Computed values

| formula | space group | functional | result |
|---|---|---|---|
| RhIrGe4 | C2/c | r²SCAN | unscreened plasma energy of free electrons 5.67 eV; least unscreened plasma energy over polarisations 5.62 eV; lowest plasmon 20.37 eV; plasmonic quality −ε1/ε2 at 633 nm 0.57; sunlight absorbed by an opaque piece 35 %; daylight through a 10 nm film 32 % |
| MgCd3O4 | Cmmm | r²SCAN shifted to the HSE06 gap | refractive index at 589 nm (along a) 2.25; refractive index at 589 nm (along b) 2.23; refractive index at 589 nm (along c) 2.23 |
| Nb2ZnAl3 | P63/mmc | r²SCAN | plasma frequency 3.67 eV; rms Fermi velocity 5.48 ×10⁵ m/s; resistivity times mean free path 20.7 ×10⁻¹⁶ Ω m²; lowest plasma frequency 3.48 eV; highest plasma frequency 4.02 eV; resistivity times mean free path along best axis 18.1 ×10⁻¹⁶ Ω m² |
| Ba2CaCuGa2F14 | C2/c | HSE | computed band gap 5.21 eV |